When Mg4Te3S in P-43m is calculated with derived from a search for surface states (r2SCAN+rVV10), the share of the crystal's semilocal gap that the face keeps is 94 %.

We ran derived from a search for surface states (r2SCAN+rVV10) on ordered Cd0.5Zn0.5Te in P-4m2 (remark: may differ on a face or cut of like energy) and found that its share of the crystal's semilocal gap that the face keeps is 99 %.

When YInO3 in P63cm is calculated with derived from a search for surface states (r2SCAN), the share of the crystal's semilocal gap that the face keeps is 94 %.

When CaZn2N2 in P-3m1 is calculated with derived from a search for surface states (r2SCAN) (remark: may differ on a face or cut of like energy), the share of the crystal's semilocal gap that the face keeps is 95 %.

We ran derived from a search for surface states (r2SCAN) on Ba3Lu2O6 in I4/mmm (remark: may differ on a face or cut of like energy) and found that its share of the crystal's semilocal gap that the face keeps is 96 %.

When AlGa2N3 in Imm2 is calculated with derived from a search for surface states (r2SCAN) (remark: may differ on a face or cut of like energy), the share of the crystal's semilocal gap that the face keeps is 88 %.

When BaO5Zr2 in Pnma is calculated with derived from a search for surface states (r2SCAN) (remark: may differ on a face or cut of like energy), the share of the crystal's semilocal gap that the face keeps is 95 %.

When MgO5Sn2 in Cmcm is calculated with derived from a search for surface states (r2SCAN), the share of the crystal's semilocal gap that the face keeps is 97 %.